Calculated properties

When Ag3PO4 (R3c) is calculated with HSE12s, the median energy of the optical transitions is 9.981 eV. We ran r2SCAN+D3(BJ)-ATM on BaAu6Ge (R-3m) and found that its density of states within about 0.2 eV of the Fermi level is 0.318 states/eV per atom.